Compound	System	Theory	Remark	Result
SiO2/GaN structure with polar interfaces	Si atom (bonded to 4 O at 1.57 to 1.81 Å; 2.9 Å from the defect's centre; 2.5 Å into the amorphous SiO2 from the interface at the Ga face (0001) of GaN) at an O vacancy (charge +2; 1.2 Å into the amorphous SiO2 from the interface at the Ga face (0001) of GaN) in a stack	PBEsol ΔSCF on HSE06 geometries	atoms' shifts narrowly missed their lab check; one small model of the interface; atoms move off their sites; the frozen core made Si's shifts 12% too large in test molecules	Si 2p BE shift (reference: mean peak position inside the amorphous SiO2, defect absent) 0.88 eV; Si 2p initial-state shift with respect to the average binding energy in the interior of the amorphous SiO2 without the defect 1.19 eV; screening contribution to the Si 2p binding-energy shift with respect to the average inside the a-SiO2 without the defect -0.31 eV
SiO2 on the {0001} faces of 4H-SiC (structural model 3)	Si atom (bonded to 3 C at 2.00 to 2.02 Å; 0.0 Å from the defect's centre; 0.4 Å into the 4H-SiC from the interface at the Si face (0001) of 4H-SiC) at a Si dangling bond (backed by three C) (charge -1; 0.4 Å into the 4H-SiC from the interface at the Si face (0001) of 4H-SiC) in a stack	HSE06 ΔSCF	atoms' shifts narrowly missed their lab check; one small model of the interface; the frozen core made Si's shifts 12% too large in test molecules	ΔEB(Si 2p) relative to the same atom in the defect-free system -2.12 eV
atomistic model 4 of SiO2 on the (001) surface of silicon	Si atom (bonded to 1 H at 1.46 Å and 3 O at 1.63 to 1.66 Å; 3.8 Å into the amorphous SiO2 from the interface) in a stack	HSE06 ΔSCF	atoms' shifts narrowly missed their lab check; one small model of the interface; the frozen core made Si's shifts 12% too large in test molecules; includes this model's interface dipole	Si 2p binding energy shift relative to the average inside the Si layer 3.30 eV
SiO2/Si3N4 stack	Si atom (bonded to 4 O at 1.61 to 1.63 Å; 1.7 Å into the amorphous SiO2 from the interface) in a stack	r2SCAN ΔSCF on HSE06 geometries	atoms' shifts narrowly missed their lab check; one small model of the interface; the frozen core made Si's shifts 12% too large in test molecules; includes this model's interface dipole	ΔBE(Si 2p) vs. the amorphous Si3N4 interior mean 1.50 eV
SiO2 on the (001) surface of relaxed Si0.5Ge0.5	Si atom (bonded to 2 O at 1.62 to 1.64 Å and 2 Si at 2.33 to 2.37 Å; 0.2 Å into the amorphous SiO2 from the interface) in a stack	r2SCAN ΔSCF on HSE06 geometries	atoms' shifts narrowly missed their lab check; one small model of the interface; the alloy is an ordered stand-in; the frozen core made Si's shifts 12% too large in test molecules; includes this model's interface dipole	Si 2p chemical shift from the average binding energy in the bulk-like region of the Si0.5Ge0.5 1.57 eV
Si	Rh_Si, charge -1, atom: Si with 3 Si at 2.29 to 2.36 Å and 1 Rh at 2.31 Å, 2.3 Å from the defect	r2SCAN ΔSCF	such values missed their lab check; one k-point can split like atoms by about 0.3 eV; the frozen core may make Si's shifts 10 to 20% too large	change in silicon 2p binding energy from its perfect-crystal value -1.03 eV; initial-state contribution to the Si 2p core-level shift relative to the perfect crystal -0.93 eV; final-state relaxation contribution to the Si 2p BE shift from the perfect-lattice value -0.10 eV
HfSiO4 on Si(001)	Si atom (bonded to 4 Si at 2.35 to 2.36 Å; 8.6 Å into the Si from the interface) in a stack	HSE06 ΔSCF	atoms' shifts narrowly missed their lab check; one small model of the interface; the frozen core made Si's shifts 12% too large in test molecules	Si 2p binding energy shift relative to the average inside the Si layer -0.01 eV
β-Si3N4	Tc_Si, charge -1, atom: Si with 4 N at 1.66 to 1.76 Å, 3.0 Å from the defect	PBEsol ΔSCF on r2SCAN geometries	such values missed their lab check; the frozen core may make Si's shifts 10 to 20% too large	change in silicon 2p binding energy from its perfect-crystal value -0.99 eV